Simulation summary

clean rutile TiO₂(110), surface Ti atom (bonded to 5 O, and to F of the adsorbate; 1.2 Å below the adsorbate-free surface's top heavy atom; one of 2 alike) beside reacted MoF6 (split into F4MoO (with O from the slab, on O and Ti) and 2 × F (on Ti)), adsorbate coverage of 0.87 per nm² by r2SCAN+rVV10 (remark: other products may be lower) -> min. Ti-O bond distance 1.78 Å, length of the longest titanium–oxygen bond 2.10 Å, surface–adsorbate Ti–F bond length 1.98 Å
NH/TiN(111) (1 ML, bulk-continuation N sites), Hf atom (bonded to 4 I, and to 3 N of the surface) of intact adsorbed HfI4, adsorbate coverage of 1.08 per nm² by r2SCAN+rVV10 (remark: an idealized termination) -> min. Hf-I bond distance 2.93 Å, length of the longest hafnium–iodine bond 3.03 Å, d_min(Hf_ads–N_surf) 2.24 Å, max. Hf-N bond length (adsorbate-substrate) 2.34 Å, perpendicular height above the outermost heavy atom of the adsorbate-free substrate 1.7 Å
α-cristobalite SiO₂(101) with 4.9 single Si-OH groups per nm², reaction O-ZnMe* + O3 → O-Zn(OOOMe)* (oxidant's insertion; following O-H* + ZnMe2 → O-ZnMe* + CH4; the grafted Zn is bonded to one O of the surface), cell cross-section 1.63 nm² parallel to the surface by RPBE//r2SCAN+rVV10 (remark: not checked against measurements; its electronic state is in doubt; the surface has already gained unpaired spins) -> binding energy before reaction (negative if bound) 0.20 eV
alpha-Al2O3 (space group R-3c), Y on Al's site next to a vacancy of Al, charge 0, spin 1/2, about C1 symmetry by HSE06 (remark: a lower, rearranged state exists) -> total spin-up minus spin-down population of the Al atoms -0.02 electrons, total spin-up minus spin-down population of the O atoms 1.02 electrons, total spin-up minus spin-down population of the Y atoms 0.00 electrons
4H-SiC (space group P63mc), Ga on Si's site next to Si on C's site, 4H polytype, charge 0, spin 1/2, on the hexagonal site of Si and the quasi-cubic site of C, about Cs symmetry, nucleus: Si with 3 Si at 2.15 to 2.16 Å and 1 Ga at 2.29 Å, part of the defect and with the most spin by r2SCAN on HSE06 geometries -> integrated spin magnetization in the atom's Voronoi volume 0.340 electrons
gaseous ZnCl2(CO), name: carbonyldichlorozinc by binary-encounter-Bethe (BEB) theory on G0W0 levels//ωB97X-D3(BJ) (remark: not checked against measurements) -> Maxwellian EII rate coefficient at kT_e = 2 eV 2e-16 m³/s, Maxwellian EII rate coefficient at kT_e = 3 eV 2e-15 m³/s, Maxwellian EII rate coefficient at kT_e = 5 eV 1.4e-14 m³/s, Maxwellian EII rate coefficient at kT_e = 10 eV 7.9e-14 m³/s
hydrogen-passivated silicon (110) surface, reaction GeH3SiH3(g) + H* → GeH3* + SiH4(g) (exchange with a surface group; the molecule's Ge atom gives one of its own H atoms to the leaving group, and takes the surface's) at a surface Si atom, calculated in a cell of 1.25 square nanometers by r2SCAN+rVV10 (remark: not checked against measurements; the saddle covers only part of the step) -> activation energy from the adsorbed state 1.45 eV, relative energy of the TS (separated reactants = 0) 1.22 eV, activation barrier for the reverse reaction, starting from the adsorbed products 1.58 eV, overall barrier for reaction and desorption, taken as the largest uphill energy difference from any earlier to any later state 1.45 eV
reaction Ir(hfac)(CO)2(g) + 7/4 O2(g) → Ir(s) + CF3CHO(g) + 3/2 CF2O(g) + 3/2 CO2(g) + 2 CO(g), hfac: hexafluoroacetylacetonate by optB88-vdW//rev-vdW-DF2 (remark: this method missed its lab check, putting depositions too far uphill) -> reaction energy from total electronic energies -5.19 eV, reaction free energy at 200 °C with each gas at 1 bar -7.90 eV, reaction free energy at 300 °C with each gas at 1 bar -8.42 eV, reaction free energy at 400 °C with each gas at 1 bar -8.94 eV
amorphous phase of Ga₂O₃, one Ar atom, at one cell's bottleneck, in a ring of 5 Ga and 5 O atoms, centred 1.69 Å from the nearest atom of the undisturbed glass, closest contact Ar to O 2.38 Å by r2SCAN on r2SCAN+rVV10 geometries (remark: not checked against measurements; a learned potential made the glass; bonds of the glass change) -> energy barrier for permeation from the gas phase to the highest saddle point on the most favourable path through the glass 4.33 eV, E_TS − E_min for diffusion (TS: highest point of the easiest path through the glass, min: lowest-energy site) 3.17 eV
gaseous Ru(EtCp)(dmpd), name: (2,4-dimethylpentadienyl)(ethylcyclopentadienyl)ruthenium (DER) by binary-encounter-Bethe (BEB) theory on Hartree-Fock orbitals with an ωB97M-V threshold (remark: not checked against measurements) -> Maxwellian EII rate coefficient at kT_e = 2 eV 2.3e-15 m³/s, Maxwellian EII rate coefficient at kT_e = 3 eV 1.3e-14 m³/s, Maxwellian EII rate coefficient at kT_e = 5 eV 6.5e-14 m³/s
the gas-phase oxidative addition Rh(MeCp) + CH4 → RhH(MeCp)(CH3) by PW6B95-D3(BJ)//ωB97X-D3(BJ) (remark: the same calculation in ωB97M-V missed its lab check on activation energies) -> enthalpy of the singlet transition state for step 2 of 2 relative to the separated reactants at 298 K 9.2 kJ/mol
reaction MoO2Br2(g) + 9 SiH2I2(g) → MoSi2(s) + 2 SiI3OH(g) + 4 SiHI3(g) + SiBr2(g) + 6 H2(g) by CCSD(T) with measured sublimation enthalpies and rev-vdW-DF2's formation energy of the solid -> reaction enthalpy at 298 K -4.27 eV
the gas-phase ligand exchange SiHCl(CH3)2 + SiH4 → SiH2ClCH3 + SiH3CH3 by CCSD(T)//ωB97X-D3(BJ) (remark: not checked against measurements) -> heat of reaction ΔH at 298 K 11.7 kJ/mol
a-In-Ga-O (cation ratio In:Ga = 1:2), In atom (bonded to 5 O; to 6 O without the defect; 3.81 Å from the defect) at an O vacancy (charge +2; the missing O was bonded to 1 In and 2 Ga; nearest metals Ga at 2.0 Å, Ga at 2.3 Å, In at 2.5 Å, Ga at 2.9 Å and Ga at 3.1 Å) by r2SCAN (remark: not checked against measurements; a learned potential made the glass; without the cell's charged background, about 0.2 eV higher per unit of positive charge; with the core hole its sign may differ) -> initial-state indium 1s core-electron binding energy minus its mean value in the film without defects 0.23 eV, initial-state In 1s core-level binding energy shift relative to the same atom in the defect-free structure 0.15 eV
AlAs (F-43m) with Se replacing 3.12% of the As atoms (6.8×10²⁰ cm⁻³), periodic charge-neutral doping, pristine r2SCAN lattice constants, SOC not included by r2SCAN (remark: the same calculation in HSE06 missed its lab check) -> theoretical doped-minus-undoped band gap difference using the host-like band edges 0.014 eV
a-In-Ga-O (cation ratio In:Ga = 1:1), In atom (bonded to 6 O; 3.41 Å from the defect) at interstitial H (charge +1; as a hydroxyl; nearest metals In at 2.6 Å, In at 2.6 Å, In at 3.0 Å, In at 3.4 Å and In at 3.4 Å) by r2SCAN (remark: not checked against measurements; a learned potential made the glass; without the cell's charged background, about 0.2 eV higher per unit of positive charge; with the core hole its sign may differ) -> initial-state indium 1s core-electron binding energy minus its mean value in the film without defects 0.02 eV, initial-state In 1s core-level binding energy shift relative to the same atom in the defect-free structure -0.03 eV